{"formula": "4H-CSi", "case": "Si–C defect pair (Si_C–C_i), lowest-energy structure taken separately for each charge", "xc": "HSE06", "remark": "not checked against measurements", "lowest principal value of the elastic dipole (positive if it expands the crystal) (charge 0) [eV]": 14.4, "middle principal value of the elastic dipole (positive if it expands the crystal) (charge 0) [eV]": 31.3, "highest principal value of the elastic dipole (positive if it expands the crystal) (charge 0) [eV]": 55.7}
{"formula": "α-Al2O3", "sg": "R-3c, No. 167", "case": "C–F defect pair (CO–FO), lowest-energy structure taken separately for each charge", "xc": "HSE06", "remark": "the pair may not be bound; the supercell may bias an open shell's anisotropy; not checked against measurements", "lowest principal value of the elastic dipole (positive if it expands the crystal) (charge +2, Fermi level at the valence band top) [eV]": 5.2, "middle principal value of the elastic dipole (positive if it expands the crystal) (charge +2, Fermi level at the valence band top) [eV]": 8.9, "highest principal value of the elastic dipole (positive if it expands the crystal) (charge +2, Fermi level at the valence band top) [eV]": 24.3}